Computed values

BP (F-43m) at a substitutional S doping level of 6.7×10²⁰ cm⁻³ (P-site dopant fraction x = 1.56%), neutral dopants on a regular lattice, r2SCAN cell of the dopant-free crystal, SOC off; HSE06 on r2SCAN geometries (remark: not checked against measurements); Fermi level relative to the conduction band minimum of the undoped host at the same electron concentration with a jellium background: 0.201 eV
a shorted capacitor of polar (Pca21) Hf0.5Zr0.5O2 (001) between Ti-ended TiN(111) electrodes, 8 cation planes thick, ordered alloy, rock-salt TiN strained to fit the film, abrupt single-domain model, polarization counted from cubic fluorite, with 1 O removed for each outermost cation at its top interface, polarized away from the top interface; LDA on r2SCAN+rVV10 geometries (remark: not checked against measurements; the film became distorted at an interface); electric field across the film thickness (negative when opposing the polarisation): -3.3 MV/cm
4H-SiC, silicon-site yttrium, at the k site of Si, total magnetic moment 1 μ_B for q = 0 and 0 μ_B for q = -1; DFT-HSE06 (remark: such values missed their lab check); relaxation energy in charge state 0, from the equilibrium geometry of charge state -1: 0.41 eV; Huang–Rhys S of the final charge state 0 after a vertical transition at the geometry of charge state -1: 10; effective phonon energy ħΩ in charge state 0, along the 0/-1 configuration coordinate: 34 meV; relaxation energy in charge state -1, from the equilibrium geometry of charge state 0: 0.47 eV; Huang–Rhys S of the final charge state -1 after a vertical transition at the geometry of charge state 0: 12; effective phonon energy ħΩ in charge state -1, along the 0/-1 configuration coordinate: 35 meV
fluorinated monoclinic ZrO2(001), with 7.5 bridging F per nm², etch step *ZrF2 + *O + HF(g) + H2O(g) → *ZrF2-F + *O-H + H2O(g) (HF splitting its H-F bond over ZrF2 and O, with H2O as the proton's relay), 1.07 nm² cell; rev-vdW-DF2//r2SCAN+rVV10 (remark: not checked against measurements); energy of co-adsorption of both molecules prior to reaction (exothermic negative): -1.78 eV; overall reaction energy (isolated reactants to isolated products): -1.33 eV; energy of reaction from infinitely separated reactants to surface-bound products prior to desorption: -1.96 eV; desorption energy E<sub>des</sub> of the volatile product: 0.62 eV
cubic Al<sub>3</sub>Sc in #221, Ir randomly substituted for Al, c = 12.0/100 per lattice site, or 16% relative to Al sites only, static ions, directional average; r2SCAN + Kubo-Greenwood on PBEsol geometries; electrical resistivity in the T → 0 limit: 131 μΩ·cm; ratio of residual resistivity ρ<sub>0</sub> to defect content: 11 μΩ cm per % of sites
hydroxylated α-Al<sub>2</sub>O<sub>3</sub>(0001) with 15.3 bridging OH/nm², reaction O-H* + Co(iPr-amd)2 → O-Co(iPr-amd)* + HiPr-amd (first ligand exchange; iPr-amd = N,N'-diisopropylacetamidinato), 1.37 nm² supercell; HSE06-D3(BJ)//r2SCAN+rVV10 (remark: not checked against measurements; a bond of the adsorbed molecule has already changed); adsorption energy before reaction, E(adsorbed) − E(separated): -1.43 eV
product complex of the vapor-phase ligand redistribution Al(C<sub>2</sub>H<sub>5</sub>)<sub>3</sub> + SiCl(CH<sub>3</sub>)<sub>3</sub> → Al(C<sub>2</sub>H<sub>5</sub>)<sub>2</sub>Cl + Si(CH<sub>2</sub>CH<sub>3</sub>)(CH<sub>3</sub>)<sub>3</sub>, S = 0; PW6B95-D3(BJ)//ωB97X-D3(BJ) (remark: not checked against measurements); relative enthalpy ΔH at 298 K (isolated reactants taken as zero): -98.2 kJ mol⁻¹
bare Ir(111), band of the rock of CH3 bonded to Pt (mixed with the bend of CH bonded to two C and Pt; 5 modes per cell) at the reacting site after the step Pt(MeCp)Me3 → Pt(MeCp)Me2* + Me*, 1.0 nm² cell; rev-vdW-DF2 (remark: not checked against measurements; other bonds also changed, which the equation doesn't show; the product may have lower forms); infrared intensity per cell for polarization perpendicular to the surface: 12 km/mol
ZrO<sub>2</sub> on SiO<sub>2</sub> (both amorphous), Zr atom (bonded to 5 O at 1.93 to 2.17 Å; 2.0 Å from the defect's centre; 1.4 Å into the amorphous ZrO2 from the interface) at an O vacancy (charge +2; 0.3 Å into the amorphous ZrO2 from the interface) in a stack; HSE06 ΔSCF (remark: atoms' shifts narrowly missed their lab check; one small model of the interface; includes a wider rearrangement of the stack; atoms move off their sites); Zr 3d binding energy shift relative to the average inside the defect-free amorphous ZrO<sub>2</sub>: 0.85 eV
wurtzite Al<sub>0.67</sub>Sc<sub>0.33</sub>N(0001) capacitor with Ru(0001) electrodes under short-circuit boundary conditions, 8 cation planes thick, ordered alloy with zigzag chains of the rarer cation, hcp Ru strained to fit the film, abrupt single-domain model, with 2/3 N added for each outermost cation at its top interface, polarized away from the top interface; TASK on r2SCAN+rVV10 geometries (remark: the same calculation in HSE06 missed its lab check); φ<sub>Bn</sub> at the interface where P points from the electrode into the film: 2.94 eV; electron barrier height for polarization directed toward the interface: 2.02 eV; hole SBH at the interface on the tail side of the polarization vector: 0.83 eV; hole injection barrier at the electrode to which the polarization points: 1.75 eV
β-Ga<sub>2</sub>O<sub>3</sub>, defect pair of gallium-site aluminum and gallium-site titanium, charge +1, on the Ga site with 6 O at 1.94 to 2.07 Å, atom: Ti with 6 O at 1.88 to 2.11 Å, part of the defect; r2SCAN ΔSCF (remark: such values missed their lab check, which had only other elements; less sure, as charge may have moved towards the hole); ΔE<sub>B</sub>(Ti 2p) relative to Ti_Ga (q = +1): 0.02 eV; final-state contribution to the Ti 2p core-level shift relative to Ti on the Ga site in charge state +1: 0.00 eV
reaction Al(N(CH3)2)2(Cp)* → Al(N(CH3)2)2* + (Cp)* on Al/Cu-terminated θ-CuAl2(101); r2SCAN+rVV10//rev-vdW-DF2 (remark: the same calculation in rev-vdW-DF2 missed its lab check; the saddle has no imaginary mode on a rigid slab); energy of the activated complex relative to the reactant in the gas phase: -2.32 eV
Cl diffusion along the Σ5 (001) twist grain boundary in bcc Mo; DFT-r2SCAN (remark: this method missed its lab check); segregation energy relative to the most stable site in bulk Mo (negative = favourable): -2.17 eV
gas-phase reaction MoH2Cp2 + SiH(OSiH3)3 → MoH(Si(OSiH3)3)Cp2 + H2, second reactant: a molecular model of a hydride; surface modeled: silica; r2SCAN-D4//ωB97X-D3(BJ) (remark: not checked against measurements); enthalpy change from reactants to products at 298 K: -42.1 kJ mol⁻¹
Si(100)-(2×1) with the dangling bond of every dimer atom saturated by one F, C atom (in C6H16NSi; bonded to H, N and 2 C; one of 2 alike) of reacted SiH3(NiPr2) (split into C6H16FNSi (with F from the slab, with no bond to the surface) and H (on Si)), θ = 0.85 nm⁻²; HSE06 ΔSCF on r2SCAN+rVV10 geometries (remark: not checked against measurements; other products may be lower); core-level C 1s binding-energy shift (relative to C bonded to H, N and 2 C in gaseous SiH3(NiPr2)): -0.03 eV
cubic RuTi in #221, chlorine at an interstitial site, most favorable position, Cl surrounded by 2 Ru and 4 Ti atoms, with respect to Cl in gaseous Cl<sub>2</sub>; DFT-r2SCAN (remark: not checked against measurements); energy of solution ΔE<sub>sol</sub> (ZPE not included): 5.07 eV; solution energy E<sub>sol</sub> including zero-point energy: 5.12 eV
fluorinated monoclinic HfO2(-111), with 18.3 F per nm², O atom (bonded to 2 H, and to Hf of the surface; donating an H bond to F) of intact adsorbed H2O, coverage 0.76 per nm²; r2SCAN+rVV10 (remark: the surface is metastable, as it has a lower form; a bond of the surface opens); shortest O–H bond: 0.97 Å; O-H bond length (max): 0.98 Å; bond length between adsorbate O and surface Hf: 2.27 Å; length of the hydrogen bond donated to fluorine, measured between H and the acceptor: 1.67 Å; vertical distance above the highest heavy atom of the adsorbate-free surface: 0.0 Å
H diffusion into the Si/Ti-terminated Ti<sub>5</sub>Si<sub>3</sub>(0001) surface, H areal density 2.1 nm⁻², from the energetically preferred site in the top 2.15 Å to that 2.15–4.3 Å below the surface; r2SCAN+rVV10 on rescaled rev-vdW-DF2 geometries (remark: not checked against measurements; the slab may have a lower magnetic state); zero-point-exclusive overall barrier height: 0.41 eV
a-In–Ga–Zn–O with cation ratio In:Ga:Zn = 4:1:1, In atom (neighbours O at 2.03, 2.08, 2.09 and 2.10 Å; nearest metal In at 3.13 Å; 2.41 Å from the defect) at an O vacancy (charge +2; the missing O was bonded to 4 In; nearest metals In at 2.2 Å, In at 2.4 Å, In at 2.5 Å, In at 2.7 Å and In at 3.6 Å); DFT-r2SCAN (remark: not checked against measurements; a learned potential made the glass; without the cell's charged background, about 0.2 eV higher per unit of positive charge; with the core hole its sign may differ); In 1s binding energy shift in the initial-state approximation, relative to the In mean in the pristine film: 0.81 eV; In 1s binding energy shift in the initial-state approximation, relative to the same atom without the defect: 0.60 eV
the aqueous cleavage of the Si-C bond of Si(OH)3-CH2SiH3 (a cluster model of SiC or SiCO) by HF, 3 further explicit waters, etchant at 1 mol/L, a second alternative to the lowest path found, direct path with no adduct; LC-ωPBE-D3(BJ)/SMD//B3LYP-D4 (remark: this method missed its lab check); activation free energy at 25 °C (largest rise from the reactants or any earlier minimum): 172.2 kJ mol⁻¹
V_O near the Al<sub>2</sub>O<sub>3</sub>/GaN(0001) interface, interface 1, GaN (0001) (Ga face)/amorphous Al<sub>2</sub>O<sub>3</sub>, d = 4.8 Å into the Al<sub>2</sub>O<sub>3</sub>; DFT-r2SCAN (remark: one site in one model; a lower state of another sort isn't counted; a lower structure may be missing; the same calculation in HSE06 missed its lab check); (+2/0) charge transition level above the VBM of GaN: 1.48 eV
RuAl in Pm-3m, Y migration by the vacancy mechanism, on Ru's site, paired with a vacancy of Ru; RPBE on r2SCAN geometries (remark: the same calculation in r2SCAN missed its lab check; an upper bound); activation energy of diffusion at a fixed vacancy concentration: 1.81 eV
orthorhombic Hf<sub>0.5</sub>Zr<sub>0.5</sub>O<sub>2</sub>(100) slab supported on non-crystalline Al<sub>2</sub>O<sub>3</sub>, interstitial O (charge -2; 3.4 Å into the amorphous Al2O3 from the interface; nearest its centre are O at 0.0 Å, Al at 1.8 Å and Al at 1.8 Å) in a stack; PBEsol on HSE06 geometries (remark: atoms' shifts narrowly missed their lab check; one small model of the interface; the alloy is an ordered stand-in; includes a wider rearrangement of the stack; a lower structure may be missing); defect-induced Al 2p core-level binding energy shift (initial-state approximation, single atom at 3.2 Å from the defect centre, lower-valued of 2 groups there): -0.43 eV; defect-induced Al 2p XPS binding energy shift in the initial-state approximation for the one atom of the higher-valued of 2 types located 3.2 Å from the center of the defect: -0.36 eV
O at the bcc-W Σ17 (530)[001] symmetric tilt grain boundary, area per solute atom of 0.88 nm²; DFT-r2SCAN (remark: only its sign was checked against measurements); Rice-Wang embrittlement energy per solute atom, signed negative for embrittlers and positive for cohesion enhancers, solute not redistributed after cleavage: -2.35 eV; segregation-induced change in ideal work of fracture per unit area, solute staying at its as-cleaved site: -0.43 J/m2
NbB2 in P6/mmm, Zn migration by the vacancy mechanism, on Nb's site, paired with a vacancy of Nb; DFT-r2SCAN (remark: not checked against measurements; the ideal crystal is unstable in this method); solute–vacancy binding enthalpy at 0 K (positive when the pair is bound): 0.08 eV
tetragonal TiAlN<sub>2</sub> in #141, V_Al–B complex, CN = 3 (N) around B, one Ti moved to an Al site, incl. vacancy formation, B ref. α-rhombohedral B, removed Al ref. pure element; r2SCAN+rVV10 on rescaled r2SCAN geometries (remark: not checked against measurements); energy of solution ΔE<sub>sol</sub> (ZPE not included): 2.74 eV
Cl diffusion along the coincidence interface of Cu(001) with TiN(001), matched at 13:9 surface cells, rotated by 33.7°, TiN strained by 1.5% and 1.5%; DFT-r2SCAN (remark: this method missed its lab check; an idealized interface; may depend on the cell's width); activation energy difference relative to bulk diffusion, along the easiest direction: -0.62 eV; Q<sub>gb</sub>,min − Q<sub>bulk</sub> + E<sub>seg</sub>: -2.56 eV
an O vacancy with 2 N in place of 2 O beside it near the interface of amorphous HfO2 on amorphous In2O3, 5.4 Å into the amorphous HfO2 from interface 1; DFT-HSE06 (remark: one site in one model; involves a charge at which two N have bonded as N2 or its anion; the defect moves or rebonds away from this site); net magnetic moment (spin only) in charge state +5: 1 μ_B; maximum Hirshfeld spin moment on a single atom (N), charge state +5: 0.37 μ_B
bare Ru(0001), band of the bend of CH bonded to two C, Pt and Ru (the 8th highest in wavenumber of 8 such; 2 modes per cell) at the reacting site after the step Pt(MeCp)Me3 → C9H15Pt* + H* (Pt(MeCp)Me3 dissociates at a C-H bond of the ring's methyl), 1.0 nm² cell; r2SCAN+rVV10 (remark: such values missed their lab check in r2SCAN+rVV10; the product may have lower forms); ω<sub>harm</sub> (intensity-weighted mean): 713 cm-1; ω<sub>harm</sub> (D in place of H): 510 cm-1
a-In–Ga–Zn–O with cation ratio In:Ga:Zn = 5:1:3, mean spectrum of 8 random O atoms, non-defective cell, melt-quench realization 5, spectrum broadened by 1 eV, photon energies calibrated using the experimental ZnO peak; LAK with a full core hole on r2SCAN geometries (remark: such values missed their lab check; a learned potential made the glass); O K-edge absorption onset at a cross section of 0.25 Mb: 531.70 eV; O K-edge XAS intensity-weighted average energy (IWAE, 528–548 eV): 538.46 eV; O K-edge absorption peak energy (single peak): 534.6 eV
a-In–Ga–Zn–O with cation ratio In:Ga:Zn = 2:1:1, O atom (bonded to 2 In and 1 Ga; to 3 In and 1 Ga without the defect; 1.73 Å from the defect) at interstitial H (charge -1; as a hydroxyl; nearest metals Ga at 2.4 Å, In at 2.5 Å, Ga at 2.7 Å, Zn at 2.7 Å and In at 2.7 Å); DFT-r2SCAN (remark: such values missed their lab check; a learned potential made the glass; metals trap two of the electrons, and in HSE06 such forms are almost never as stable as charge +1; includes a lasting rearrangement of the glass); NQCC C_Q for ¹⁷O: -3.74 MHz; quadrupolar asymmetry parameter η<sub>Q</sub>: 0.79
the gas-phase protolysis Ni(CH2CHCH2)Cp + CH3CH2OH → Ni(CH3CH2O)Cp + CH3CHCH2; ωB97M-V//ωB97X-D3(BJ); κ<sub>Eck</sub> (highest-energy TS, triplet channel, 100 °C): 3.8; κ<sub>Eck</sub> (highest-energy TS, triplet channel, 200 °C): 2.2; κ<sub>Eck</sub> (highest-energy TS, triplet channel, 300 °C): 1.7; κ<sub>Eck</sub> (highest-energy TS, triplet channel, 400 °C): 1.5